Within PET-OMat-S (machine-learned potential), a neutral Nb-on-V antisite in Nb2VTiN4 (P-3m1) (32-atom cell, from the pure elements) is found to have a formation energy E_f of 0.22 eV.

Within SevenNet-l3i5 (machine-learned potential), a neutral silicon monovacancy in alpha-cristobalite O2Si (24-atom simulation cell, O-rich chemical potentials) is found to have a formation energy E_f of 7.44 eV.

Within PET-OMat-S+D3(BJ) (machine-learned potential), a neutral fluorine monovacancy in fluorite CaF2 (24-atom simulation cell, Ca-rich chemical potentials) is found to have a formation energy E_f of 0.92 eV.

A neutral titanium antisite on the strontium site in cubic O3SrTi (Pm-3m) (40-atom supercell, referenced to the pure elements) was studied in RPBE (remark: doubtful: it includes the strain energy of another functional's geometry), where its formation energy E_f equals 4.15 eV.

A neutral Te vacancy (site 4 of 6) in BiSb3Te6 (Cm) (30-atom cell, from the pure elements) was studied in PBE+D3(BJ), where its formation energy E_f equals 1.58 eV.

Within LDA, a neutral zirconium monovacancy (site 2 of 2) in ordered Hf0.25Zr0.75O2 (Amm2) (24-atom supercell, referenced to the pure elements) (remark: doubtful: it includes the strain energy of another functional's geometry) is found to have a formation energy E_f of 17.59 eV.

Neutral hydrogen at an interstitial site in MoN2Nb (P6_3/mmc) (32-atom supercell, referenced to the pure elements) was studied in PW91 (remark: doubtful: it includes the strain energy of another functional's geometry), where its formation energy E_f equals 1.71 eV.

Within PET-OMAD-S (machine-learned potential), a neutral tantalum monovacancy in CTaTi (Imma) (24-atom supercell, referenced to the pure elements) is found to have a formation energy E_f of 4.53 eV.

Neutral hydrogen at an interstitial site in ordered MoS1.75Se0.25 (P3m1) (48-atom supercell, referenced to the pure elements) was studied in PBE+D3(BJ), where its formation energy E_f equals 1.56 eV.

Within RPBE, a neutral titanium monovacancy in Al6TiW (P4/mmm) (32-atom supercell, referenced to the pure elements) (remark: doubtful: it includes the strain energy of another functional's geometry) is found to have a formation energy E_f of 2.68 eV.

A neutral O vacancy in BiGaO3 (R3c) (30-atom cell, from the pure elements) was studied in PBE, where its formation energy E_f equals 3.74 eV.

Within r2SCAN, a neutral nitrogen monovacancy (site 1 of 5) in CHf5N5Ta (P3m1) (36-atom supercell, referenced to the pure elements) (remark: doubtful) is found to have a formation energy E_f of 1.99 eV.